DFT results

optB88-vdW//rev-vdW-DF2 predicts that the reaction AlCpI* → Al(Cp)* + I* on Al/Ni-terminated NiAl(110) (remark: the same calculation in rev-vdW-DF2 missed its lab check; no saddle was found on the path) has a maximum energy along the proposed reaction path, relative to the adsorbed reactant of 0.00 eV.
optB88-vdW//rev-vdW-DF2 gives the splitting of SiH3SiH2* into SiH3* and SiH2* on the tetragonal WSi2(112) surface with silicon as the outermost layer (remark: the same calculation in rev-vdW-DF2 missed its lab check; no saddle, as the path falls straight to the products) a maximum energy along the proposed reaction path, relative to the adsorbed reactant of 0.54 eV.
rev-vdW-DF2 gives the SiHBr2(a) → SiHBr(a) + Br(a) step on the C49-TiSi2(021) slab terminated by Si (bulk cell with a < c < b) (remark: this method missed its lab check; the surface itself rearranges; no saddle, as the path falls straight to the products) a maximum energy along the proposed reaction path, relative to the adsorbed reactant of 0.04 eV.
optB88-vdW//rev-vdW-DF2 predicts that the reaction SiF2N(CH3)2* → SiFN(CH3)2* + F* on Ni/Si-terminated NiSi(111) (remark: the same calculation in rev-vdW-DF2 missed its lab check; no saddle, as the path falls straight to the products) has a maximum energy along the proposed reaction path, relative to the adsorbed reactant of 0.79 eV.
r2SCAN+rVV10//rev-vdW-DF2 predicts that the decomposition SiH2* → SiH* + H* over Si-terminated IrSi(011), indexed with b < a < c (remark: the same calculation in rev-vdW-DF2 missed its lab check; no saddle, as the path falls straight to the products) has a maximum energy along the proposed reaction path, relative to the adsorbed reactant of 0.35 eV.
optB88-vdW//rev-vdW-DF2 gives the reaction Mo(CO)6* → Mo(CO)5* + CO* on Si-terminated tetragonal MoSi2(112) precovered with 15.7 Si per nm² (1.65 nm² cell) (remark: the same calculation in rev-vdW-DF2 missed its lab check on clean surfaces' barriers; the surface itself rearranges; the layer rearranges into a lower form than its reference; the barrier may be far too high, as the path may not begin at the reactant's lowest pose; the search may have missed a lower arrangement of the layer; the layer is metastable; the barrier may be far too high, as the top wasn't joined to the reactant; no saddle, as the path falls straight to the products) a maximum energy along the proposed reaction path, relative to the adsorbed reactant of 0.60 eV and a proposed-path E_max relative to infinitely separated product adsorbates of 1.01 eV.
rev-vdW-DF2 predicts that the reaction Ru(C6H6)(chd)* → Ru(C6H6)* + chd* on Al-terminated RuAl(100) (chd: 1,3-cyclohexadiene) (remark: this method missed its lab check; a lower path, on which other bonds change too, may exist; a much lower path may exist; no saddle, and the path may rise further) has a maximum energy along the proposed reaction path, relative to the adsorbed reactant of 3.26 eV and an E_max of the proposed path vs. gas-phase reactant of 2.63 eV.
optB88-vdW//rev-vdW-DF2 predicts that the formation of Mo(NH2)I3* and I* from Mo(NH2)I4* on the Mo/N-terminated β-Mo2N(001) slab (remark: the same calculation in rev-vdW-DF2 missed its lab check; no saddle, as the path falls straight to the products; the top lies below the separated reactants or products) has a maximum energy along the proposed reaction path, relative to the adsorbed reactant of -0.06 eV.
RPBE//rev-vdW-DF2 predicts that the surface reaction Al(CH3)Br2_ads → AlBr2_ads + CH3_ads on Al3Ta(110), Al termination (remark: no saddle, and the path may rise further; the top lies below the separated reactants or products) has a maximum energy along the proposed reaction path, relative to the adsorbed reactant of 0.44 eV and an E_max of the proposed path vs. gas-phase reactant of -0.75 eV.
r2SCAN+rVV10//rev-vdW-DF2 predicts that W(CH3)5* → W(CH3)4* + CH3* on W(110) (remark: the same calculation in rev-vdW-DF2 missed its lab check; no saddle, as the path falls straight to the products) has a maximum energy along the proposed reaction path, relative to the adsorbed reactant of 0.05 eV.
r2SCAN+rVV10//rev-vdW-DF2 gives the reaction Al(CH3)3* → Al(CH3)2* + CH3* on Al-terminated Al3Ti(110) (remark: the same calculation in rev-vdW-DF2 missed its lab check; no saddle, as the path falls straight to the products; further bonds break past the saddle) a maximum energy along the proposed reaction path, relative to the adsorbed reactant of 0.05 eV and an E_max of the proposed path vs. gas-phase reactant of -1.07 eV.
RPBE//rev-vdW-DF2 predicts that SiH2CH2CHCH2* ⟶ SiHCH2CHCH2* + H* at the Si-terminated (011) facet of RhSi (MnP structure type, lattice constants b < a < c) (remark: no saddle was found on the path) has a maximum energy along the proposed reaction path, relative to the adsorbed reactant of 0.42 eV.
rev-vdW-DF2 gives the decomposition CH3CCH* → CH2CCH* + H* over Si-terminated PtSi(011), indexed with b < a < c (remark: this method missed its lab check; no saddle, as the path falls straight to the products) a maximum energy along the proposed reaction path, relative to the adsorbed reactant of 1.48 eV and an E_max of the proposed path vs. gas-phase reactant of -0.76 eV.
rev-vdW-DF2 gives the reaction Mo((CH3)3CN)2(N(CH3)2)2* → Mo((CH3)3CN)(N(CH3)2)2* + (CH3)3CN* on Mo(321) (remark: this method missed its lab check; no saddle was found on the path) a maximum energy along the proposed reaction path, relative to the adsorbed reactant of 0.16 eV and an E_max of the proposed path vs. gas-phase reactant of -4.45 eV.
r2SCAN+rVV10//rev-vdW-DF2 predicts that the reaction Co(CH2CHCH2)* → Co* + CH2CHCH2* on Co(0001) (remark: the same calculation in rev-vdW-DF2 missed its lab check; no saddle, as the path falls straight to the products) has a maximum energy along the proposed reaction path, relative to the adsorbed reactant of 0.33 eV.
r2SCAN+rVV10//rev-vdW-DF2 gives chlorine transfer from adsorbed SiCl3I to the Si-terminated HfSi(210) surface (b < c < a setting) to form adsorbed SiCl2I (remark: the same calculation in rev-vdW-DF2 missed its lab check; an adsorbate has partly split; it probably has a faster way to split; no saddle was found on the path) a maximum energy along the proposed reaction path, relative to the adsorbed reactant of 0.00 eV.
r2SCAN+rVV10//rev-vdW-DF2 predicts that the dissociation step *Co(PF2)(PF3)2 → *Co(PF3)2 + *PF2 on the (110) facet of CoAl terminated by both Al and Co (remark: the same calculation in rev-vdW-DF2 missed its lab check; the program warned about an electronic state; the energy of spin polarization is rev-vdW-DF2's; no saddle, as the path falls straight to the products; the slab's lower magnetic state isn't used) has a maximum energy along the proposed reaction path, relative to the adsorbed reactant of 0.58 eV.
RPBE//rev-vdW-DF2 predicts that dissociation of adsorbed C2H2 into 2 adsorbed CH on Pt(111) (remark: no saddle, as the path falls straight to the products) has a maximum energy along the proposed reaction path, relative to the adsorbed reactant of 0.95 eV and an E_max of the proposed path vs. gas-phase reactant of -0.96 eV.
r2SCAN+rVV10//rev-vdW-DF2 predicts that C2H2* → 2 CH* on C-precovered Ir(111) (3.9 C/nm²) (1.03 nm² cell) (remark: the same calculation in rev-vdW-DF2 missed its lab check on clean surfaces' barriers; the search may have missed a lower arrangement of the layer; the barrier may be far too high, as the top wasn't joined to the reactant; no saddle, as the path falls straight to the products) has a maximum energy along the proposed reaction path, relative to the adsorbed reactant of 0.85 eV and a proposed-path E_max relative to infinitely separated product adsorbates of 1.07 eV.
RPBE//rev-vdW-DF2 gives the reaction Ni(CO)* → Ni* + CO* on Si-terminated NiSi2(111) (remark: no saddle was found on the path) a maximum energy along the proposed reaction path, relative to the adsorbed reactant of 1.38 eV.
RPBE//rev-vdW-DF2 gives the elementary step Co(CH3N(CH2)CH2CH2N(CH3)CH3)Cl2* ⟶ CoCl2* + CH3N(CH2)CH2CH2N(CH3)CH3* on Co/Si-terminated CoSi(100) (remark: no saddle, as the path falls straight to the products; the top lies below the separated reactants or products) a maximum energy along the proposed reaction path, relative to the adsorbed reactant of -0.26 eV.
rev-vdW-DF2 predicts that the reaction SiBr3I* → SiBr2I* + Br* on Si-terminated TiSi(210) (axes b < c < a) (remark: this method missed its lab check; it probably has a faster way to split; no saddle, as the path falls straight to the products; the top lies below the separated reactants or products) has a maximum energy along the proposed reaction path, relative to the adsorbed reactant of -0.07 eV and an E_max of the proposed path vs. gas-phase reactant of -1.04 eV.
rev-vdW-DF2 gives the reaction Cu(Me-amd)* → Cu* + Me-amd* on Al-terminated θ-CuAl2(001) (Me-amd: N,N'-dimethylacetamidinate) (remark: this method missed its lab check; no saddle, as the path falls straight to the products) a maximum energy along the proposed reaction path, relative to the adsorbed reactant of 0.35 eV and an E_max of the proposed path vs. gas-phase reactant of -4.07 eV.
rev-vdW-DF2 predicts that bond cleavage in TaNBr3* yielding TaNBr2* + Br* on ε-TaN(10-11) terminated by N atoms (remark: this method missed its lab check; no saddle was found on the path) has a maximum energy along the proposed reaction path, relative to the adsorbed reactant of 0.00 eV.
r2SCAN+rVV10//rev-vdW-DF2 predicts that the reaction Al(C2H5)(Cp)* → Al(Cp)* + C2H5* on Al/Ir-terminated IrAl(110) (remark: the same calculation in rev-vdW-DF2 missed its lab check; no saddle, as the path falls straight to the products) has a maximum energy along the proposed reaction path, relative to the adsorbed reactant of 1.48 eV.
r2SCAN+rVV10//rev-vdW-DF2 predicts that Al(C2H5)3Br* dissociation to Al(C2H5)3* + Br* on the Al3Sc(111) surface exposing both Al and Sc (remark: the same calculation in rev-vdW-DF2 missed its lab check; no saddle was found on the path) has a maximum energy along the proposed reaction path, relative to the adsorbed reactant of 0.03 eV.
rev-vdW-DF2 gives the reaction Co(CO)4* → Co(CO)3* + CO* on Si-terminated CoSi2(111) precovered with 3.6 CO per nm² (1.12 nm² cell) (remark: this method missed its lab check on clean surfaces' barriers; the barrier may be far too high, as the top wasn't joined to the reactant; no saddle, as the path falls straight to the products) a maximum energy along the proposed reaction path, relative to the adsorbed reactant of 0.27 eV and an E_max of the proposed path vs. gas-phase reactant of -1.47 eV.
optB88-vdW//rev-vdW-DF2 gives the process Hf(NH)Cl3(a) → Hf(HCl)NCl2(a) at the Hf/N-terminated HfN(100) surface (remark: the same calculation in rev-vdW-DF2 missed its lab check; the program warned about an electronic state; probably too high; no saddle, and the path may rise further) a maximum energy along the proposed reaction path, relative to the adsorbed reactant of 3.18 eV.
r2SCAN+rVV10//rev-vdW-DF2 gives the reaction AlClI2(a) → AlClI(a) + I(a) on Al-terminated γ-TiAl(110) (remark: the same calculation in rev-vdW-DF2 missed its lab check; no saddle was found on the path; the slab's lower magnetic state isn't used) a maximum energy along the proposed reaction path, relative to the adsorbed reactant of 0.05 eV and an E_max of the proposed path vs. gas-phase reactant of -2.30 eV.
r2SCAN+rVV10//rev-vdW-DF2 gives the reaction Ti(N(CH3)2)2(NH3)Cl2* → Ti(N(CH3)2)2(HCl)(NH2)Cl* on N/Ti-terminated TiN(100) (remark: the same calculation in rev-vdW-DF2 missed its lab check; probably too high; no saddle, and the path may rise further) a maximum energy along the proposed reaction path, relative to the adsorbed reactant of 3.13 eV.